When monoclinic Sr₂CdPBi [P2₁/m] is calculated with HSE06, the calculated minimum direct band gap is 0.543 eV.
When tetragonal strontium palladium zinc silicide (Sr₂Pd₄ZnSi₃) [P4̄m2] is calculated with SevenNet-0 (machine-learned potential), the B_0 is 93 GPa.
When HfNbS4 [P-3m1] (+2.4% uniaxial strain along [1-100], other dimensions held) is calculated with HSE06, the calculated VBM–CBM gap is 0.00 eV.
We ran HSE06 on trigonal Sn₃SSe₂Te₃ [P3m1] and found that its density of states within about 0.2 eV of the Fermi energy is 0.117 states/eV per atom.
We ran r2SCAN on hexagonal lutetium zinc germanide (LuZnGe) [P6₃/mmc] (cell parameters taken from LaZnGe) and found that its density of states within about 0.2 eV of the Fermi energy is 0.399 states/eV per atom, its arithmetic mean of the Voigt and Reuss shear moduli is 29.23 GPa, its E_Hill is 69.42 GPa, its C11 is 111.7 GPa, its C12 is 42.07 GPa and its C13 is -4.83 GPa.
When orthorhombic C₄H₃F₂N [Pbca] (pressure: 3 GPa) is calculated with HSE06+D3(BJ), the calculated VBM–CBM gap is 4.49 eV.
When trigonal lithium hexafluorohafnate [P3̄1m] (pressure: 6 GPa) is calculated with PBEsol, the static k value is 8.5.
We ran DD-r²SCANH on orthorhombic C₂H₆Br₅SeTa [Cmc2₁] (ε_biax = +1.6% in the (100) plane, all other strains zero) and found that its calculated VBM–CBM gap is 4.11 eV.
We ran PBEsol on rhombohedral bismuth indium fluoride (BiInF₆) [R3̄] (remark: doubtful: it relaxed to a cell whose proportions differ from the given one's by over 8%) and found that its m_e* is 0.69 mₑ.
We ran PBEsol on tetragonal beryllium lead sulfide (BePb₃S₄) [I4̄2m] (remark: doubtful: the gap is so narrow that the bands may be inverted) and found that its m_e* is 0.91 mₑ.
When orthorhombic Al₂CrTeO₈ [Cmmm] is calculated with r2SCAN, the E_f is -2.33 eV per atom.
We ran rVV10 on trigonal W₃MoS₆Se₂ [P3m1] and found that its B_0 is 57 GPa.
We ran r²SCAN+D3(BJ) on rhombohedral aluminum gallium lead bromide (AlGaPbBr₆) [R3] ([112̄0] axis strained uniaxially by -0.5%) and found that its hole eff. mass (directional harmonic avg.) is 1.188 mₑ, its elastic strain energy is 0.056 meV per atom and its uniaxial stress σ (positive in tension) is -0.069 GPa.
We ran rVV10 on CI2Se4 [Pna21] (remark: doubtful: it relaxed to a cell whose proportions differ from the given one's by over 8%) and found that its hole eff. mass (directional harmonic avg.) is 1.864 mₑ.
We ran HSE06 on Cd3Hg2S3Te2 [I-4m2] (+2.4% uniaxial strain along [001], other dimensions held) and found that its calculated VBM–CBM gap is 0.62 eV.
We ran rev-vdW-DF2 on tetragonal CHN (pressure: 3 GPa) and found that its m_e* is 1.22 mₑ.